Computed values

| Compound | Symmetry | System | Method | Result |
|---|---|---|---|---|
| Cu3Ti2Ta2O12 | Pn-3 | - | r²SCAN+U | shear modulus 117 GPa; Young's modulus 301 GPa |
| H₄MgO₈V₂ | C2 | - | r²SCAN+rVV10 | density 2.96 g/cm³; energy above competing phases 65 meV/atom; cohesive energy 4.91 eV/atom |
| chalcopyrite BeN₂Si | - | H interstitial (Hᵢ) | the study of a defect (r²SCAN, against HSE06's band edges) | defect's formation energy in mid-gap, under the growth that favours it 1.98 eV |
| HgCdSi2As4 | Pc | - | a fit to the RPA's screening (on r²SCAN's bands) | inverse range of the screening 1.20 Å⁻¹ |
| CaMg₂N₂ | P3̄m1 | face: (0 0 1) | DFT-r2SCAN | mean surface energy of the equilibrium shape 1.02 J/m²; share of the equilibrium shape on its main form of face 78 %; flatness of the equilibrium shape 1.18; elongation of the equilibrium shape 1; sphericity of the equilibrium shape 0.84; formation energy of a 5 nm particle -0.861 eV per atom |
| stibiotantalite (O₄SbTa) | - | Sb-site Zn (Zn_Sb) | the study of a defect (r²SCAN, against HSE06's band edges, with one trapped carrier's self-interaction removed) | defect's formation energy in mid-gap, under the growth that favours it 0.98 eV |
| Co₂Hf₂SnTe | P4̄m2 | - | r²SCAN+rVV10 | density 11.02 g/cm³; energy above competing phases 6 meV/atom; cohesive energy 5.48 eV/atom |
| N₄TaZr₃ | P4/mmm | - | DFT-PBEsol | shear modulus 159 GPa; Young's modulus 403 GPa |
| I₂Pb₂Se | R3̄m | - | HSE06+D3 | calculated band gap 1.75 eV |
| C₇Ta₈Zr₃ | C2/m | (302̄) slab | DFT-r2SCAN | work function 3.67 eV |
| Ba₃O₂₄Ru₈ | P2/m | - | DFT-r2SCAN | largest atomic moment 1.24 μB; magnetisation 0.00 T |
| ThHfO4 | I41/a | (001) surface | r²SCAN+rVV10 | surface energy 1.56 J/m² |